First-principles data

[r²SCAN+rVV10] tetragonal BaIrGeBi (space group P4/nmm, #129): unsigned quadrupole coupling constant (QCC) of Ir = 141 MHz, highest zero-field quadrupole resonance frequency of the Ir nuclei = 70.5 MHz
[r²SCAN+U] cubic Rb2AgCuF6 (space group Fm-3m, #225): theoretical minimum vertical gap between the valence and conduction bands = 0.68 eV